Simulation summary

SrRhZn (space group Pnma), (110) surface, 7.7 Å film
functional: PBEsol
density of states within about 0.2 eV of the Fermi energy: 0.521 states/eV per atom

LaAg3In2 (space group P63/mmc)
functional: PET-OMAD-S (machine-learned potential)
wavenumber of the lowest-lying optical phonon at the Brillouin zone centre (negative if imaginary): 19.76 cm⁻¹